RhBi2 [P21/c]
functional: EV93
density of states within about 0.4 eV of the Fermi level: 0.366 states/eV per atom

Ba2 Ge1 Sn1 Zn2 [#187]
functional: r2SCAN+SOC
density of states within about 0.4 eV of the Fermi level: 0.297 states/eV per atom

12R-Ba4ZrRu3O12
functional: r2SCAN meta-GGA
density of states within about 0.4 eV of the Fermi level: 0.304 states/eV per atom
spin polarisation near the Fermi level: -58.19 %
largest spin moment on one atom: 1.021 μB

Au12CuIn3 [Amm2]
functional: HISS
density of states within about 0.4 eV of the Fermi level: 0.238 states/eV per atom

PdNb2S6 [C2/m], Mo substituting for Nb, 1 in 6
functional: r2SCAN+D3(BJ)
density of states within about 0.4 eV of the Fermi level: 0.186 states/eV per atom

Ti5Ge2Sb [I4/mcm], neutral Ge-on-Ti antisite (11-fold site), 32-atom cell
functional: r2SCAN+D3(BJ)-ATM
density of states within about 0.4 eV of the Fermi level: 0.848 states/eV per atom

Au1 Pt1 Ti1 [#107], neutral Ti-on-Au antisite (Ti_Au), 27-atom supercell
functional: v2-sregTM
density of states within about 0.4 eV of the Fermi level: 0.683 states/eV per atom

Al1 Ni5 [#65], Cu-for-Ni substitution (Cu_Ni) (site 2 of 3), substituted fraction x = 1/30
functional: r2SCAN meta-GGA
density of states within about 0.4 eV of the Fermi level: 0.831 states/eV per atom
spin polarisation near the Fermi level: -52.27 %
net spin moment of the cell: 12.47 μB
largest spin moment on one atom: 0.546 μB

As1 N1 V2 [#194], Nb-for-vanadium substitution (Nb_V), substituted fraction x = 1/16
functional: r2SCAN+D3(BJ)
density of states within about 0.4 eV of the Fermi level: 0.737 states/eV per atom

La4Te7 [Cmm2], Se substituting for Te (5-fold site), 1 in 21
functional: r2SCAN meta-GGA
density of states within about 0.4 eV of the Fermi level: 0.149 states/eV per atom

Cu1 In4 Pt2 [#166], Pd-for-Pt substitution (Pd_Pt), substituted fraction x = 1/8
functional: DFT (PBEsol)
density of states within about 0.4 eV of the Fermi level: 0.438 states/eV per atom

KBaTa2O6 [I4/mmm], N substituting for O, 1 in 18
functional: r2SCAN+D3(BJ)
density of states within about 0.4 eV of the Fermi level: 0.149 states/eV per atom

As1 Lu1 Pt5 [#123]
functional: r2SCAN meta-GGA
density of states within about 0.4 eV of the Fermi level: 0.253 states/eV per atom

Al3 Nb12 Sn1 [#47], neutral Nb vacancy defect (Vac_Nb) (site 3 of 5), 32-atom supercell
functional: optB88-vdW
density of states within about 0.4 eV of the Fermi level: 1.148 states/eV per atom

Fe4 Ni3 Pd2 Pt1 [#99], Co-for-Fe substitution (Co_Fe) (site 4 of 4), 25% Co-doped
functional: BEEF-vdW
density of states within about 0.4 eV of the Fermi level: 0.951 states/eV per atom
spin polarisation near the Fermi level: -55.14 %
net spin moment of the cell: 12.77 μB
largest spin moment on one atom: 2.799 μB

rutile VO2 [P42/mnm], P substituting for V, 1 in 8
functional: r2SCAN meta-GGA
density of states within about 0.4 eV of the Fermi level: 0.363 states/eV per atom
spin polarisation near the Fermi level: 99.88 %
net spin moment of the cell: 8 μB
largest spin moment on one atom: 1.075 μB

Cu1 F6 Pd1 [#148], Au-for-Cu substitution (Au_Cu), substituted fraction x = 1/4
functional: r2SCAN meta-GGA
remark: doubtful
density of states within about 0.4 eV of the Fermi level: 0.256 states/eV per atom
spin polarisation near the Fermi level: -99.26 %
net spin moment of the cell: 4 μB

Ag1 C1 Ru1 Y2 [#123], Cu-for-Ag substitution (Cu_Ag), substituted fraction x = 1/6
functional: HSE06 hybrid DFT
density of states within about 0.4 eV of the Fermi level: 0.374 states/eV per atom

Al3 Ba1 Pd2 [#191], Ag-for-Pd substitution (Ag_Pd), substituted fraction x = 1/12
functional: SCAN+rVV10
density of states within about 0.4 eV of the Fermi level: 0.578 states/eV per atom

Al2 Au2 Ba1 Mg1 [#164]
functional: DFT (PBEsol)
density of states within about 0.4 eV of the Fermi level: 0.454 states/eV per atom

Hf1 Nb3 O8 [#47]
functional: DFT (PBEsol)
density of states within about 0.4 eV of the Fermi level: 0.455 states/eV per atom

Hg1 Zr1 [#123]
functional: HSE06 hybrid DFT
density of states within about 0.4 eV of the Fermi level: 0.765 states/eV per atom

Mo1 Re1 S3 Te1 [#6], neutral Li interstitial defect (Li_i), 24-atom supercell
functional: v2-sregTM
density of states within about 0.4 eV of the Fermi level: 0.406 states/eV per atom

Ga3 Hf3 Sb3 Zr7 [#189], neutral Hf-on-Zr antisite (Hf_Zr) (15-fold site), 32-atom supercell
functional: r2SCAN+D3(BJ)-ATM
density of states within about 0.4 eV of the Fermi level: 0.543 states/eV per atom

Ti4CoCu3 [I4mm], neutral Ti vacancy (site 2 of 3), 32-atom cell
functional: GAM
density of states within about 0.4 eV of the Fermi level: 0.954 states/eV per atom

As3 Cd3 Pb1 Sb3 Sn2 [#8]
functional: DFT (PBEsol)
density of states within about 0.4 eV of the Fermi level: 0.154 states/eV per atom
shear modulus (Hill average): 15.62 GPa
Young's modulus (Hill average): 41.88 GPa
highest zone-centre vibration of the computed cell: 216.2 cm⁻¹
energy of mixing from CdSnAsSb and CdPbAsSb in the R3m structure: -0.653 meV/atom
Poisson's ratio (Hill average): 0.341

Al1 Mg2 Rh2 [#127]
functional: DFT (PBEsol)
density of states within about 0.4 eV of the Fermi level: 0.269 states/eV per atom

Ba1 Mg4 Pd1 [#51], neutral Mg-on-Pd antisite (Mg_Pd), 24-atom supercell
functional: SG4
density of states within about 0.4 eV of the Fermi level: 0.623 states/eV per atom

AgSn2Sb3 [Cc]
functional: SG4
density of states within about 0.4 eV of the Fermi level: 0.177 states/eV per atom

Ag2 Ge1 Pd1 Si2 Y3 [#38]
functional: LAK
density of states within about 0.4 eV of the Fermi level: 0.358 states/eV per atom

P2 S1 Sb1 Sc4 [#65]
functional: vdW-DF3-opt2
density of states within about 0.4 eV of the Fermi level: 0.300 states/eV per atom
energy of mixing from Sc4Sb3S and Sc4P3S in the Cmmm structure: 52.35 meV/atom

Cu6 Nb1 Te8 W1 [#115], neutral Te-on-Cu antisite (Te_Cu) (site 2 of 3), 32-atom supercell
functional: BEEF-vdW
density of states within about 0.4 eV of the Fermi level: 0.389 states/eV per atom